monoclinic InGaSe3 in P21/m, 2D sheet, 2 ML | GAM | electron effective mass 0.31 m0
tetragonal K3In2Br5 in I4/mmm | OFR2 | electron effective mass 0.38 m0
trigonal Rb2KTa2NbO9 in P3m1 | HSE06 | electron effective mass 0.68 m0
rhombohedral K2HF in R-3m | PBEsol | electron effective mass 0.56 m0
monoclinic Li2BaSiSTe2Se in Cm | LDA | electron effective mass 0.37 m0
beta-V2O5 in P21/m | MS1 | electron effective mass 1.13 m0
orthorhombic HgSe in Pnma, 2D sheet, 2 ML | rev-vdW-DF2 | electron effective mass 0.20 m0
rhombohedral B12SbP in R3m | WC | electron effective mass 0.34 m0
monoclinic Ge4N4SO in Cm | optB88-vdW | electron effective mass 0.32 m0
hexagonal MgZrSe2 in P63/mmc | LDA (remark: doubtful: the gap is so narrow that the bands may be inverted) | electron effective mass 0.64 m0
tetragonal RbLiCdTe2 in I-4m2 | HSE06 | electron effective mass 0.18 m0
rhombohedral Ir4Sb4TeS3 in R3 | TASK (remark: doubtful) | electron effective mass 0.63 m0
monoclinic BaN3Br in P21/m | r2SCAN | electron effective mass 0.96 m0
rhombohedral Y2CBr2 in R-3m, 2D sheet, 1 monolayer | LDA (VWN) | electron effective mass 0.32 m0
CaTlBr3 in P21/m | HISS+SOC | electron effective mass 0.68 m0
monoclinic Cr2Ga2SeS5 in Cm | rev-vdW-DF2 | electron effective mass 0.89 m0
rhombohedral Ba3La4O9 in R3 | mBEEF | electron effective mass 0.80 m0
AcLaS4 in Cm | PBEsol | electron effective mass 0.53 m0
monoclinic ThSe2Cl2 in C2/m | r2SCAN+rVV10 | electron effective mass 0.45 m0
BaPbCa2SbBiS in I4mm | rSCAN | electron effective mass 0.32 m0
orthorhombic CuMoO4 in Cmcm | r2SCAN (remark: doubtful) | electron effective mass 3.82 m0
Na2RaSnSe4 in I-42m | r2SCAN | electron effective mass 0.28 m0
monoclinic SnSiO4 in Pc | r2SCAN | electron effective mass 0.65 m0
monoclinic Mg2SnGe2O8 in C2/m | HSE06 | electron effective mass 0.33 m0
monoclinic MgSn4ZnO6 in Cm | r2SCAN+D3(BJ) | electron effective mass 0.51 m0
hexagonal NiCl2 in P63mc, 2D sheet, 2 ML | r2SCAN+rVV10 (remark: doubtful) | electron effective mass 1.33 m0
monoclinic K2AuBr5 in C2/m | HSE06 (remark: doubtful) | electron effective mass 0.34 m0
triclinic Hf3ZrSe8 in P1 | WC | electron effective mass 0.59 m0
orthorhombic MoSSe in Pnnm | r2SCAN+D3(BJ) (remark: doubtful) | electron effective mass 0.59 m0
cubic Zr4Au4AlGa3 in P-43m | HSE06 | electron effective mass 0.36 m0
YH2Cl in P6/mmm | SCAN | electron effective mass 0.64 m0
tetragonal YCuOSe in P4/nmm | HSE06 | electron effective mass 0.26 m0